Calculations on an O atom (bonded to 1 In, 1 Ga and 1 Zn; 2.78 Å from the defect) at an O vacancy holding one H (charge +1; as H on metal; the missing O was bonded to 1 Ga and 2 Zn; nearest metals Ga at 1.6 Å, Zn at 2.0 Å, Zn at 2.1 Å, Zn at 3.4 Å and Ga at 3.6 Å) in a-InGaZnO₄ (low density, 5.24 g/cc) with r²SCAN (remark: such values missed their lab check; a learned potential made the glass) yield an oxygen-17 quadrupolar coupling C_Q of 5.27 MHz and a quadrupolar asymmetry parameter η_Q of 0.38.